When ordered Hf0.75Zr0.25O2 (space group I-42m) is calculated with r²SCAN, the cell volume per atom is 11.1 Å^3/atom.
We ran r²SCAN on S substituting for Te (12-fold site) in Pd20Te7 (space group R-3) (1 in 14) and found that its near-Fermi-level density of states (DOS, window half-width ≈ 0.4 eV) is 0.432 states/eV per atom.
We ran GGA-PBEsol on OsAl2 (space group I4/mmm) and found that its cell volume per atom is 13.8 Å^3/atom.
We ran HSE06+D3(BJ) on neutral interstitial Li in RbO8 (space group P4/mmm) (36-atom simulation cell, Rb-rich chemical potentials) (remark: doubtful: it includes the strain energy of another functional's geometry) and found that its E_form is -1.84 eV.